Calculated properties

C10Cl8 (P21/c)
functional: rVV10
formation energy per atom: -0.12 eV/atom

Si4CSn3 (Cm)
functional: BEEF-vdW
formation energy per atom: 0.40 eV/atom